Compound, Space group, Theory, Result
rhombohedral Cs2Cu3ZnF12, #166, DFT-HSE06, theoretical bandgap 0.0 eV
monoclinic Sr3La4O9, #9, DFT-HSE06, theoretical direct band gap 5.33 eV; theoretical electronic band gap Eg with SOC included 5.30 eV